Simulation summary

Task: estimate the B2GP-PLYP-D3(BJ)//ωB97X-D3(BJ) result for the gas-phase dissociation W(vinyl)F5 → WF5 + C2H3 (remark: not checked against measurements).
Answer: D_0 2.50 eV

Task: estimate the transition-state theory with Eckart tunneling on ωB97M-V//ωB97X-D3(BJ) result for the ligand-exchange reaction CpNi(allyl) + AlH₃ → CpNiH + AlH₂(CH₂CHCH₂) in the gas phase (remark: not checked against measurements; in ωB97M-V at 300 °C it's limited by the products' separation, so only an upper bound; part of the path wasn't followed, so the barrier may be higher; needs a change of spin, so may be far slower; overstated, as the saddle lies below the reactants).
Answer: log10 k (k in cm³ molecule⁻¹ s⁻¹, 100 °C, triplet path, high-pressure limit) -16.1, log10 k (k in cm³ molecule⁻¹ s⁻¹, 200 °C, triplet path, high-pressure limit) -14.0, log10 k (k in cm³ molecule⁻¹ s⁻¹, 300 °C, triplet path, high-pressure limit) -12.6 and log10 k (k in cm³ molecule⁻¹ s⁻¹, 400 °C, triplet path, high-pressure limit) -11.6

Q: What does r²SCAN + a Boltzmann size-effect model give for TiRe [Pm-3m] ((111) top surface, current in that plane and perpendicular to [10-1], single crystal with fully diffuse surfaces) (remark: not checked against measurements; its bulk resistivity comes from a calculation that missed its lab check)?
A: The thin-film resistivity at 295 K and 5 nm thickness is 12.7 μΩ cm, the thin-film resistivity at 295 K and 10 nm thickness is 9.73 μΩ cm and the thin-film resistivity at 295 K and 20 nm thickness is 8.12 μΩ cm.

Task: estimate the r2SCAN result for a Zn atom (bonded to 4 O; 2.44 Å from the defect) at interstitial H (charge -1; as a hydroxyl; nearest metals Zn at 2.4 Å, In at 2.5 Å, Zn at 2.5 Å, Zn at 2.9 Å and Ga at 3.1 Å) in amorphous InGaZnO4 of low density (4.75 g/cm³) (remark: such values missed their lab check; a learned potential made the glass; metals trap two of the electrons, and in HSE06 such forms are almost never as stable as charge +1; the sign means little, as η is near 1).
Answer: electric quadrupole interaction constant C_Q(⁶⁷Zn) 12.1 MHz and quadrupole asymmetry parameter η 0.98